DFT results

BaNa2As2 in I4/mmm
functional: HSEsol
theoretical band gap: 0.06 eV

Li4K2SbAs in Pmm2
functional: r2SCAN
theoretical band gap: 1.17 eV